Calculated properties

harmonic transition-state theory on RPBE//rev-vdW-DF2 gives the dissociation step *Rh(PF3)3 → *Rh(PF3)2 + *PF3 on the (111) facet of Rh (remark: the path may not begin at the reactant's pose; no saddle, as the path falls straight to the products) a log₁₀(k_−1/s⁻¹), reverse step, per site with θ = 1 for each reacting adsorbate, T = 300 °C of 7.8.
DFT (r2SCAN) gives the (31-43) twin boundary in hcp Hf (remark: not checked against measurements) an energy per unit area to cleave the defect-free crystal along the boundary planes of 4.15 J m-2.
DFT-PBEsol gives Gd-doped polar orthorhombic HfO2 (Pca2₁) with Gd on 6.25% of cation sites and charge-compensating vacancies on 1.56% of O sites ((111) film at -3% biaxial strain, one quasi-random Hf30Gd2O63 cell) (remark: not checked against measurements) an average clamped static dielectric constant of 21.9, a static relative permittivity ε_r along the film normal at constant strain of 23.4, an ε_∞ (mean) of 5.11, a static k value along the long a-axis at fixed strain of 19.0, a strain-clamped static dielectric constant ε_bb of 23.0 and a static k value along the polar c axis at fixed strain of 23.7.
PBEsol on rescaled r2SCAN geometries predicts that a free-standing (111) slab, 1.18 nm thick, of ScAl3 [Pm-3m] (5 atomic layers) (remark: not checked against measurements) has an excess energy with respect to bulk at 0 K of 0.252 eV per atom and an effective surface energy γ_eff at 0 K (excess energy per nominal area) of 1.41 J m-2.
hybrid DFT (HSE06) predicts that the Va_{Zn}–Ga_{Zn} complex in B4 ZnO (charge +1, spin 1, about Cs symmetry, nucleus: Zn with 4 O at 1.94 to 2.00 Å, 2.0 Å from the atom with the most spin, mean of 2 alike, the higher in isotropic coupling's size of 2 such) (remark: the isotropic part lacks core polarization) has a principal component of A(⁶⁷Zn) with the smallest absolute value of -8.68 MHz, a principal component of A(⁶⁷Zn) with the second-largest absolute value of -9.18 MHz and a principal component of A(⁶⁷Zn) with the largest absolute value of -11.8 MHz.
RPBE ΔSCF on r2SCAN+rVV10 geometries predicts that an N atom (bonded to 2 C and Sn; one of 2 alike) of intact adsorbed Sn(NMe2)4 on Mo(110) with half a monolayer of O adsorbed at three-fold hollows in a (2×1) pattern (coverage 0.89 per nm²) (remark: not checked against measurements; the hole is probably overscreened in this small cell) has a Fermi-referenced nitrogen 1s binding energy plus the adsorbate-free surface's work function, minus the 1s binding energy of nitrogen bonded to 2 C and Sn in gaseous Sn(NMe2)4 of -0.51 eV.
DFT (r2SCAN) predicts that Ta dopant at an Ti lattice site, cation-plane coherent TB on (111), in TiN [Fm-3m] (remark: not checked against measurements) has a segregation energy at the site closest to the fault plane (negative = bound) of -0.566 eV and a change in fault energy per 1% of sites, estimated for a dilute random solid solution of -11.3 mJ/m².
HSE06 ΔSCF gives a Hf atom (bonded to 8 O at 2.11 to 2.49 Å; 4.4 Å into the amorphous HfO2 from the interface) in a stack of amorphous La2O3 on amorphous HfO2 (remark: atoms' shifts narrowly missed their lab check; one small model of the interface; the frozen core made Hf's shifts 21% too large in test molecules) a Hf 4f binding energy shift relative to the average inside the amorphous HfO2 of 0.27 eV.